Calculated properties

Crystal, System, Theory, Remark, "Transition-state energy relative to that on the clean surface, both referenced to the gas phase [eV]"
(CH3)2NNH2(ads) → CH3N(CH2)NH2(ads) + H(ads) on Ir(111) with 1.9 nm⁻² of preadsorbed hexafluoroacetylacetonate, "1.61 nm² cell, hfac: hexafluoroacetylacetonate", r²SCAN+rVV10//rev-vdW-DF2, the same calculation in rev-vdW-DF2 missed its lab check on clean surfaces' barriers; the clean surface's cell may differ in width, -0.43
the reaction NH3* → NH2* + H* on Ru(0001) precovered with 1.3 hfac per nm², "1.59 nm² cell, hfac: hexafluoroacetylacetonate", r²SCAN+rVV10//rev-vdW-DF2, the same calculation in rev-vdW-DF2 missed its lab check on clean surfaces' barriers; the clean surface's cell may differ in width, -0.03
"Al(C2H5)3* → Al(C2H5)2* + C2H5* on the (110) face of NiAl, Al/Ni-terminated, with 1.2 iPr-amd nm⁻² preadsorbed", "1.64 nm² cell, iPr-amd: N,N'-diisopropylacetamidinate", optB88-vdW//rev-vdW-DF2, the same calculation in rev-vdW-DF2 missed its lab check on clean surfaces' barriers; an earlier saddle may be higher; the clean surface's cell may differ in width, 0.60
elementary step MoO2Br2* → MoO2Br* + Br* on the Si termination of tetragonal MoSi2(112) at 19.4 nm⁻² Mo precoverage, cell cross-section 1.24 nm^2, optB88-vdW//rev-vdW-DF2, "the same calculation in rev-vdW-DF2 missed its lab check on clean surfaces' barriers; the surface itself rearranges; the layer rearranges into a lower form than its reference; only an estimate, as no saddle converged; the clean surface's value is doubtful", -4.43
the reaction SiH2Cl2* → SiH2Cl* + Cl* on Si-terminated tetragonal WSi2(112) precovered with 18.5 W per nm², 1.24 nm² cell, RPBE//rev-vdW-DF2, "the layer is metastable; only an estimate, as no saddle converged; it binds differently on the clean surface; further bonds break past the saddle", -3.53
reaction Mo(PhEt)2* → Mo(PhEt)* + PhEt* on Mo(321) precovered with 0.6 PhEt per nm², "1.67 nm² cell, PhEt: ethylbenzene", rev-vdW-DF2, this method missed its lab check on clean surfaces' barriers, 0.28
reaction Al(CH3)2Cl* → Al(CH3)Cl* + CH3* on Al-terminated RuAl(100) precovered with 3.1 (Cp) per nm², cell cross-section 1.61 nm^2, RPBE//rev-vdW-DF2, the saddle has no imaginary mode on a rigid slab; it binds differently on the clean surface; the clean surface's cell may differ in width, 1.63
CH3OH* → CH3* + OH* on the Rh(211) surface with 1.7 (Cp) nm⁻² preadsorbed, cell cross-section 1.78 nm^2, r²SCAN+rVV10//rev-vdW-DF2, "the same calculation in rev-vdW-DF2 missed its lab check on clean surfaces' barriers; the layer rearranges into a higher form than its reference, and a lower one may exist; the search may have missed a lower arrangement of the layer; the slab's lower magnetic state isn't used; the clean surface's cell may differ in width", 0.32
dissociation of adsorbed AlCl3 into AlCl2* and Cl* on Al-terminated Al3Ta(110) bearing 8.6 CH3O per nm², cell cross-section 1.4 nm^2, optB88-vdW//rev-vdW-DF2, "the same calculation in rev-vdW-DF2 missed its lab check on clean surfaces' barriers; the saddle has no imaginary mode on a rigid slab; the surface itself rearranges; counts from the reactant's rearranged layer; the top may be too high, as its layer is in a higher form than the reactant's; it binds differently on the clean surface", 2.80
reaction Ti(N(CH3)2)2Cl2* → Ti(CH3NCH2)(N(CH3)2)Cl2* + H* on Al-terminated Al3Ti(110) precovered with 8.6 Cl per nm², cell cross-section 1.4 nm^2, rev-vdW-DF2, this method missed its lab check on clean surfaces' barriers; the surface itself rearranges; may include a further rebuilding of the surface; the layer is metastable; it binds differently on the clean surface, 1.25
reaction Rh(Cp)* → Rh(cyclo[CCHCHCHCH])* + H* on Al/Rh-terminated RhAl(110) precovered with 3.0 Cl per nm², cell cross-section 1.01 nm^2, r²SCAN+rVV10//rev-vdW-DF2, the same calculation in rev-vdW-DF2 missed its lab check on clean surfaces' barriers; it binds differently on the clean surface, 0.11
the reaction Si3H8* → SiH3SiHSiH3* + H* on Si-terminated MnP-type RhSi(011) (axes b < a < c) precovered with 8.8 Cl per nm², 1.58 nm² cell, RPBE//rev-vdW-DF2, "the barrier may be far too high, as the path may not begin at the reactant's lowest pose; the layer rearranges into a higher form than its reference, and a lower one may exist; the barrier may be too low, as DFT didn't follow the whole path; the clean surface was searched harder than the layer", 1.41
the reaction HI* → H* + I* on Si-terminated NbSi2(10-12) precovered with 7.8 F per nm², 1.53 nm² cell, rev-vdW-DF2, "this method missed its lab check on clean surfaces' barriers; the layer has a lower arrangement that the search missed; the barrier may be too high, as the path starts above the reactants' lowest state; the surface itself rearranges; counts from the reactant's rearranged layer; the top may be too high, as its layer is in a higher form than the reactant's", 0.50
Si2Cl6* scission to SiCl2SiCl3* + Cl* on Si-terminated IrSi (011) (axis convention b < a < c) precovered by 7.6 Si nm⁻², cell cross-section 1.57 nm^2, optB88-vdW//rev-vdW-DF2, the same calculation in rev-vdW-DF2 missed its lab check on clean surfaces' barriers; it binds differently on the clean surface, -0.50
SiH2I2* → SiH2I* + I* step on TaSi2(10-12) with Si termination and 6.5 I per nm² preadsorbed, cell cross-section 1.53 nm^2, RPBE//rev-vdW-DF2, "the barrier may be far too high, as the path may not begin at the reactant's lowest pose; the layer rearranges into a higher form than its reference, and a lower one may exist; the search may have missed a lower arrangement of the layer; it binds differently on the clean surface", 3.59
the reaction Ni(CH2CHCH2)(Cp)* → Ni(Cp)* + CH2CHCH2* on Ni/Si-terminated NiSi(111) precovered with 1.7 CH2CHCH2 per nm², 1.16 nm² cell, r²SCAN+rVV10//rev-vdW-DF2, "the same calculation in rev-vdW-DF2 missed its lab check on clean surfaces' barriers; only an estimate, as no saddle converged; it binds differently on the clean surface", 0.09